First-principles data

1. Pb4Cd2Se3Te3 [Cm]: DFT-HSE06 shortest center-to-vertex distance in the Cd coordination polyhedron 2.833 Å, maximum first-shell bond length around cadmium 3.176 Å